{"compound": "amorphous phase of InGaZnO4 (3 K/ps quench)", "system": "O atom (bonded to 3 Ga at 1.83 to 1.99 Å), non-defective cell, melt-quench realization 8", "method": "r²SCAN", "remark": "such values missed their lab check; a learned potential made the glass", "¹⁷O C_Q [MHz]": 5.49, "η (EFG)": 0.58}
{"compound": "bare NiSi(010), in the setting Pnma, whose b is the shortest axis", "system": "Cl atom (bonded to Si of the surface) of reacted MoCl5 (split into Cl4Mo (on Ni and Si) and Cl (on Si)), coverage 0.89 per nm²", "method": "PBEsol ΔSCF on r2SCAN+rVV10 geometries", "remark": "its lab check passed, but had no case like this; the thin slab distorts; the surface is metastable, as it has a lower form; other products may be lower", "BE(Cl 2p3/2) relative to the Fermi edge with single-line experimental calibration [eV]": 198.49}
{"compound": "removal of one oxygen atom from an isolated IrO2(OH) molecule to leave IrO(OH)", "method": "CCSD(T)//ωB97X-D3(BJ)", "remark": "not checked against measurements; some of this molecule's thresholds have a large triples correction", "bond strength (BDE, 0 K) [eV]": 4.52}
{"compound": "ZB GaAs", "system": "F at the As position (F_As), lowest-energy configuration for each charge state", "method": "HSE", "change in defect formation energy at -1.5% volumetric strain under hydrostatic deformation, charge state 0 [meV]": -91, "change in defect formation energy at +1.5% volumetric strain under hydrostatic deformation, charge state 0 [meV]": 80, "strain-induced change in formation energy of the defect in charge state 0, most favourable orientation, (001) biaxial strain of -2% [meV]": -459, "strain-induced change in formation energy of the defect in charge state 0, most favourable orientation, (001) biaxial strain of +2% [meV]": -27, "ΔE_form (-1% strain, uniaxial stress ∥ [110], q = 0, most stable orientation) [meV]": -133, "ΔE_form (+1% strain, uniaxial stress ∥ [110], q = 0, most stable orientation) [meV]": -6}